Simulation summary

adsorbate-free β-Si3N4(0001), C atom (bonded to 3 H and N; C-N 1.44 Å; one of 2 alike) of intact adsorbed Ti(NMe2)4, adsorbate coverage of 0.67 per nm² / HSE06 ΔSCF on r2SCAN+rVV10 geometries (remark: its lab check passed, but had no case like this; the surface is metastable, as it has a lower form; at best metastable, as a reacted form is lower) / C 1s binding energy (referenced to the vacuum level of the adsorbate-free surface, calibrated to one measured line) 292.70 eV
hydroxylated α-Al2O3(0001) (15.3 bridging OH/nm²), C atom (in C10H14IrO4; bonded to 3 H and C; C-C 1.52 Å; one of 2 alike) of the adsorbed product of the step O-H* + Ir(acac)3 → O-Ir(acac)2* + Hacac, adsorbate coverage of 0.73 per nm² / r2SCAN ΔSCF on r2SCAN+rVV10 geometries (remark: its lab check passed, but had no case like this; the product may have lower forms) / C 1s binding energy (referenced to the vacuum level of the adsorbate-free surface, calibrated to one measured line) 289.01 eV
bare θ-TaN(0001), ending in Ta, C atom (in C3H7O; bonded to 3 H and C; one of 2 alike) of reacted iPrOH (split into C3H7O (on Ta) and H (on Ta)), coverage 1.12 per nm² / PBEsol ΔSCF on r2SCAN+rVV10 geometries (remark: its lab check passed, but had no case like this; the surface is metastable, as it has a lower form; other products may be lower) / C 1s core-level binding energy relative to E_F (calibrated against one experimental peak) 284.79 eV
hydroxylated m-HfO2(-111) termination (per nm²: 2.3 terminal OH, 2.3 μ-OH, 2.3 H2O), C atom (in C9H21O3Ti; bonded to 3 H and C; one of 6 alike) of the adsorbed product of the step O-H* + Ti(OiPr)4 → O-Ti(OiPr)3* + iPrOH, adsorbate coverage of 0.76 per nm² / HSE06 ΔSCF on r2SCAN+rVV10 geometries (remark: its lab check passed, but had no case like this; the product may have lower forms) / C 1s binding energy (referenced to the vacuum level of the adsorbate-free surface, calibrated to one measured line) 289.63 eV
pristine titanium (0001) substrate, C atom (in C2H5S; bonded to 2 H, C and S) of reacted EtSH (split into C2H5S (on Ti) and H (on Ti)), adsorbate coverage of 0.84 per nm² / PBEsol ΔSCF on r2SCAN+rVV10 geometries (remark: its lab check passed, but had no case like this; other products may be lower) / C 1s core-level binding energy relative to E_F (calibrated against one experimental peak) 285.09 eV
pristine tantalum (110) substrate, C atom (in C6H18N3Ti; bonded to 3 H and N; C-N 1.47 Å; one of 5 alike) of the adsorbed product of the step Ti(NMe2)4 → Ti(NMe2)3* + NMe2*, adsorbate coverage of 0.81 per nm² / r2SCAN ΔSCF on r2SCAN+rVV10 geometries (remark: its lab check passed, but had no case like this; the product may have lower forms) / C 1s core-level binding energy relative to E_F (calibrated against one experimental peak) 285.64 eV
bare Co(0001), C atom (in CO; bonded to O, and to 3 Co of the surface; one of 2 alike) of the adsorbed product of the step W(CO)5* → W(CO)4* + CO* (earlier: W(CO)6 dissociates at its bond to CO), coverage 1.19 per nm² / PBEsol ΔSCF on r2SCAN+rVV10 geometries (remark: its lab check passed, but had no case like this; the product may have lower forms) / C 1s core-level binding energy relative to E_F (calibrated against one experimental peak) 285.41 eV
W(110) surface with a 1/2 ML (2×1) oxygen overlayer in threefold sites, C atom (in C2H5Zn; bonded to 3 H and C) of the adsorbed product of the step ZnEt2 → ZnEt* + Et*, adsorbate coverage of 0.88 per nm² / RPBE ΔSCF on r2SCAN+rVV10 geometries (remark: its lab check passed, but had no case like this; the product may have lower forms) / C 1s core-level binding energy relative to E_F (calibrated against one experimental peak) 284.37 eV
pristine (001) facet of C54-type TiSi2, C atom (bonded to 3 H and N; C-N 1.47 Å; one of 3 alike) of intact adsorbed W(NtBu)2(NMe2)2, adsorbate coverage of 0.64 per nm² / RPBE ΔSCF on r2SCAN+rVV10 geometries (remark: its lab check passed, but had no case like this; the thin slab distorts; the surface is metastable, as it has a lower form; partly dissociated, with a bond stretched by over 18%; a bond of the surface opens) / C 1s core-level binding energy relative to E_F (calibrated against one experimental peak) 285.15 eV
low-cristobalite SiO2 (101) facet carrying trimethylsilyloxy groups at 2.4/nm² and OH at 2.4/nm², C atom (in a molecule with no bond to the surface; bonded to 2 H, C and Si) of intact adsorbed Si(nPr)(OMe)3, adsorbate coverage of 0.61 per nm² / PBEsol ΔSCF on r2SCAN+rVV10 geometries (remark: its lab check passed, but had no case like this; one of several forms of this termination) / C 1s binding energy (referenced to the vacuum level of the adsorbate-free surface, calibrated to one measured line) 289.53 eV
adsorbate-free wurtzite-type ZnO(10-10), C atom (in C9H21O3Ti; bonded to H, O and 2 C; C-O 1.42 Å, C-C 1.52 Å) of the adsorbed product of the step Ti(OiPr)4 → Ti(OiPr)3* + OiPr*, adsorbate coverage of 0.75 per nm² / r2SCAN ΔSCF on r2SCAN+rVV10 geometries (remark: its lab check passed, but had no case like this; the product may have lower forms) / C 1s binding energy (referenced to the vacuum level of the adsorbate-free surface, calibrated to one measured line) 292.41 eV
(2×2)-O/Ru(0001) (0.25 ML, hcp hollow), C atom (in a molecule with no bond to the surface; bonded to 3 H and Si; C-Si 1.86 Å; one of 2 alike) of intact adsorbed SiMe3(OEt), adsorbate coverage of 0.99 per nm² / PBEsol ΔSCF on r2SCAN+rVV10 geometries (remark: its lab check passed, but had no case like this; the hole is probably overscreened in this small cell) / C 1s core-level binding energy relative to E_F (calibrated against one experimental peak) 284.42 eV
bare Si(111), with adatoms and rest atoms (2×2), C atom (in C2H6Al; bonded to 3 H and Al; one of 2 alike) of reacted AlMe3 (split into C2H6Al (on Si) and CH3 (on Si)), adsorbate coverage of 0.65 per nm² / HSE06 ΔSCF on r2SCAN+rVV10 geometries (remark: its lab check passed, but had no case like this; the real surface's full reconstruction is left out; other products may be lower) / C 1s binding energy (referenced to the vacuum level of the adsorbate-free surface, calibrated to one measured line) 287.52 eV
(111) facet of In2O3 in the bixbyite structure, hydroxylated to 3.4 bridging OH per nm², C atom (in C2H5O; bonded to 3 H and C) of the adsorbed product of the step OH* + EtOH → OEt* + H2O, adsorbate coverage of 0.56 per nm² / r2SCAN ΔSCF on r2SCAN+rVV10 geometries (remark: the product may have lower forms) / C 1s binding energy (referenced to the vacuum level of the adsorbate-free surface, calibrated to one measured line) 289.21 eV
monoclinic ZrO2(-111) hydroxylated to 4.5 bridged OH groups/nm², C atom (bonded to N and 2 C; C-N 1.35 Å, C-C 1.40 to 1.41 Å) of intact adsorbed benzotriazole, adsorbate coverage of 0.75 per nm² / HSE06 ΔSCF on r2SCAN+rVV10 geometries (remark: its lab check passed, but had no case like this; at best metastable, as a reacted form is lower; a bond of the surface opens) / C 1s binding energy (referenced to the vacuum level of the adsorbate-free surface, calibrated to one measured line) 291.03 eV
(2×2) phase of fcc-site O on Ir(111) at 1/4 ML coverage, C atom (bonded to 2 O and C) of intact adsorbed EtCOOH, adsorbate coverage of 0.98 per nm² / r2SCAN ΔSCF on r2SCAN+rVV10 geometries (remark: its lab check passed, but had no case like this; at best metastable, as a reacted form is lower) / C 1s core-level binding energy relative to E_F (calibrated against one experimental peak) 287.64 eV